Calculated properties

- gas-phase dissociation AsH2Et → AsH2 + C2H5: B2GP-PLYP-D3(BJ)//ωB97X-D3(BJ) (remark: not checked against measurements) bond dissociation energy at 0 K 2.51 eV
- gas-phase silyl group transfer between Al(CH3)2Cl and SiH2Cl2 producing Al(SiHCl2)(CH3)Cl and CH4: PW6B95-D3(BJ)//ωB97X-D3(BJ) (remark: not checked against measurements) reaction enthalpy at 298 K -4.7 kJ/mol
- ZnGaInO4 (space group P2/m, no. 10), vacancy–H defect pair (V_In–H_i), ordered Ga/Zn rows, defect charge -2, site: In, nearest neighbors: 6 × O at 2.15–2.21 Å: r2SCAN (remark: such values missed their lab check) initial-state O 1s binding-energy shift from the perfect crystal (one atom 1.5 Å from the defect's centre) 0.41 eV, initial-state O 1s binding-energy shift from the perfect crystal (mean over 2 atoms 2.5 Å from the defect's centre, the lower in value of 2 sorts there) -1.40 eV, initial-state O 1s binding-energy shift from the perfect crystal (mean over 2 atoms 2.5 Å from the defect's centre, the higher in value of 2 sorts there) -1.31 eV, initial-state O 1s binding-energy shift from the perfect crystal (one atom 3.0 Å from the defect's centre, the lower in value of 2 sorts there) -1.71 eV, initial-state O 1s binding-energy shift from the perfect crystal (one atom 3.0 Å from the defect's centre, the higher in value of 2 sorts there) -0.51 eV, initial-state O 1s binding-energy shift from the perfect crystal (one atom 3.7 Å from the defect's centre) -0.57 eV
- bare (100) face of Si with tilted dimers in p(2×2) periodicity, one impact of a neutral 25 eV He atom, incident along the normal, on a line that passes 1.79 Å from Si at the top and 0.84 Å from Si 1.4 Å below the top, slab at 0 K, at the moment of the greatest force on the projectile: r2SCAN molecular dynamics (remark: one trajectory, not a mean) force on the projectile 35.6 eV/Å, distance from the projectile to the nearest Si atom 0.98 Å, depth of the projectile (below the host's highest atom, negative above it) 6.20 Å, kinetic energy of the projectile 2.97 eV
- the gas-phase dissociative ionization e⁻ + SnCl4(PMe3) → SnCl4⁺ + PMe3 + 2 e⁻: ωB97M-V//ωB97X-D3(BJ) (remark: not checked against measurements) thermochemical threshold energy at 0 K 12.13 eV
- Te(iPr)2 adsorbed on bare Cu(111), associative (non-dissociative) adsorption at 0.67 nm⁻²: rev-vdW-DF2 shortest bond from adsorbate Te to surface Cu 2.59 Å
- (0001) surface of rhenium carrying 1.0 F per nm² on the terrace, etch step *ReF3 + *F → ReF4(g) (the Re is an adatom, and takes F from the terrace), 1.05 nm² surface cell: r2SCAN+rVV10 (remark: not checked against measurements; a higher saddle may lie on the way; the open-shell product is less sure) overall barrier (largest rise from any state to a later one, desorption included) 4.58 eV
- the reaction SiClI3* → SiClI2* + I* on Si/Ti-terminated C54-TiSi2(131) (axes a < b < c): optB88-vdW//rev-vdW-DF2 (remark: the same calculation in rev-vdW-DF2 missed its lab check; it probably has a faster way to split; no saddle, as the path falls straight to the products; a reactant or product has no intact minimum) energy of the proposed path's top relative to the gas-phase reactant -2.90 eV
- ferroelectric orthorhombic HfO2, Ag diffusing interstitially, path: the lowest for long-range travel along one line, charge +1: r2SCAN (remark: not checked against measurements) migration barrier 1.25 eV
- aqueous oxidation of the Si-H bond of Si(SiH3)(NH2)(OH)-H (a cluster model of silicon with nitrogen) by HO2⁻, extra explicit H2O: 3, etchant: 1 mol/L, reaction type: multistep oxidation: PBE0-D3(BJ)/SMD//B3LYP-D4 (remark: this method missed its lab check) Gibbs energy of the reactant complex relative to the separated reactants (25 °C) -7.6 kJ/mol, Gibbs energy of the first transition state relative to the separated reactants (Si-O forms, 25 °C) 24.5 kJ/mol, Gibbs energy of the intermediate relative to the separated reactants (adduct, 25 °C) 4.8 kJ/mol, Gibbs energy of the second transition state relative to the separated reactants (H-O forms, Si-H breaks, O-O breaks and H transfer, 25 °C) 34.8 kJ/mol, Gibbs energy of the product complex relative to the separated reactants (25 °C) -445.3 kJ/mol
- gas-phase ion-pair formation e⁻ + AlMeEt → AlMe⁺ + C2H5⁻ + e⁻: r2SCAN-D4//ωB97X-D3(BJ) (remark: not checked against measurements) thermochemical threshold energy at 0 K 9.72 eV
- the aqueous cleavage of the Ga-O bond of Ga(OH)2(H2O)-OIn(OH)2(H2O) (a cluster model of an oxide of In, Ga, Zn or Sn, such as IGZO or ITO) by HF2⁻, 3 further explicit waters, etchant at 1 mol/L, a path on which the metal first binds the new group: LC-ωPBE-D3(BJ)/SMD//B3LYP-D4 (remark: this method missed its lab check; includes the metal's uptake of water; the metal may hold too few waters; forms with a further bridge, which can be much lower, were left out) Gibbs energy of the reactant complex relative to the separated reactants (25 °C) -41.9 kJ/mol, Gibbs energy of the first transition state relative to the separated reactants (Ga-F forms, 25 °C) -27.4 kJ/mol, Gibbs energy of the first intermediate relative to the separated reactants (with the bond whole and a new group other than water on the metal, 25 °C) -33.9 kJ/mol, Gibbs energy of the second transition state relative to the separated reactants (Ga-F forms, 25 °C) -27.8 kJ/mol, Gibbs energy of the second intermediate relative to the separated reactants (with the bond whole and a new group other than water on the metal, 25 °C) -41.2 kJ/mol, Gibbs energy of the product complex relative to the separated reactants (25 °C) -29.8 kJ/mol
- CHCHCCO(ads) → CHCHC(ads) + CO(ads) on Ru(10-15): harmonic transition-state theory on optB88-vdW//rev-vdW-DF2 (remark: the same calculation in rev-vdW-DF2 missed its lab check on barriers) log10 of the forward rate constant in s⁻¹ (200 °C) 8.0, log10 of the forward rate constant in s⁻¹ (300 °C) 9.1, log10 of the forward rate constant in s⁻¹ (400 °C) 9.8, log10 of the backward rate constant in s⁻¹ (300 °C, per site at unit coverages) -0.8
- gaseous Si(OMe)3(SMe): PBE0-D3(BJ) Si-O distance (centre to ligand) 1.629 Å, Si-S distance (centre to ligand) 2.113 Å, intrinsic atomic orbital charge on the central Si 1.59 e, Bader charge on the central Si 3.15 e
- Sr-Ge co-doped wurtzite AlN with 8.33% Sr and 8.33% Ge on the cation sites, zero stress, one Al40Sr4Ge4N48 special quasirandom structure (SQS): r2SCAN+rVV10 density 3.728 g/cm³, effective polar phonon frequency (perpendicular to c) 608 cm-1, effective polar phonon frequency (along c) 517 cm-1
- amorphous In-Ga-Zn oxide (In:Ga:Zn = 2:1:3), O atom (bonded to 1 In, 1 Ga and 2 Zn at 1.84 to 2.19 Å) (the higher in coupling of 2 such), defect-free, quenched sample 2: LAK on r2SCAN geometries (remark: such values missed their lab check; a learned potential made the glass) quadrupole coupling C_Q of ¹⁷O 2.00 MHz
- unsupported (210) thin film of brookite-phase TiO2 with 5 cation layers, 9.2 x 5.4 x 5.1 Å reference cell for hkl, uncovered surfaces: r2SCAN+rVV10 (remark: not checked against measurements) surface energy (mean of both faces) 1.1 J/m2, magnitude of the difference between its faces' vacuum levels 0.00 eV
- isolated slab with 8 metal-atom layers built from bulk ferroelectric Pca21 Hf0.5Zr0.5O2 in the (010) orientation, P along c, Hf and Zr ordered on alternate planes, F substituted for 2 O per 27 Å² on each face, 2 F per O removed: r2SCAN+rVV10 (remark: not checked against measurements) change from the bulk in the spacing between cation layers 1 and 2 (counted from the surface, mean of both faces) 9.0 %, change from the bulk in the spacing between cation layers 2 and 3 (counted from the surface, mean of both faces) -1.4 %, change from the bulk in the spacing between cation layers 3 and 4 (counted from the surface, mean of both faces) 1.3 %, change from the bulk in the spacing between cation layers 4 and 5 (counted from the surface, mean of both faces) -0.2 %
- gaseous As(vinyl)3, name: trivinylarsine: ωB97M-V//ωB97X-D3(BJ) As 4p share of the orbital emptied by vertical ionization 49 %, C 2p share of the orbital emptied by vertical ionization 31 %, As 4s share of the orbital emptied by vertical ionization 11 %, H 1s share of the orbital emptied by vertical ionization 6 %, root-mean-square radius of the orbital emptied by vertical ionization 2.0 Å
- nitrogen substituting for oxygen in amorphous gallium zinc oxide with Ga:Zn = 2:1, at the position of a host O atom formerly bound to Ga (1.84 Å), Ga (1.86 Å) and Ga (1.87 Å): HSE06 (relaxed in HSE06) (remark: a learned potential made the glass; not checked against measurements, and a related check on crystals missed; the RPA puts such levels lower in energy; one site in one model) transition level below conduction band (+1/-1) 1.61 eV
- Al(Me-amd)(CH3) adsorbed on Al-terminated θ-CuAl2(001), Me-amd: N,N'-dimethylacetamidinate: rev-vdW-DF2 shortest bond from adsorbate Al to surface Al 2.61 Å, shortest bond from adsorbate N to surface Al 1.97 Å, shortest bond from adsorbate C to surface Al 2.11 Å, Al-C bond length within the adsorbate 1.97 Å, Al-N bond length within the adsorbate 1.98 Å, longest C-N bond length within the adsorbate 1.54 Å
- AlN, Ge on the Al site (Ge_Al), charge 0, spin 1/2, about Cs symmetry, nucleus: Ge with 4 N at 1.97 to 2.00 Å, part of the defect and with the most spin: HSE06 (remark: this charge is never the stable one; the isotropic part lacks core polarization) isotropic ⁷³Ge hyperfine coupling a -588 MHz, axial ⁷³Ge hyperfine coupling b (A∥ = a + 2b) -8.05 MHz
- gaseous CHBr, name: bromomethylene: B2GP-PLYP-D3(BJ)//ωB97X-D3(BJ) (remark: not checked against measurements) anion vertical detachment energy 1.76 eV
- amorphous SiO2 with 4.1 OH/nm², reaction O-[C5H13O2Si]* + HfCl4 → O-HfCl3* + [C5H13O2Si]Cl at a full inhibitor layer of trimethoxy(propyl)silane (bound by Si(nPr)(OMe)3 + H* → SiC5H13O2* + CH4O; 2.8 per nm²), less one molecule per cell,, 1.45 nm² supercell: r2SCAN+rVV10 (remark: not checked against measurements; an unconfirmed saddle; one patch of a glass that a learned potential made; the slab has a lower form) transition-state energy (relative to the separated reactants) 0.80 eV, activation barrier (from the adsorbed state) 2.07 eV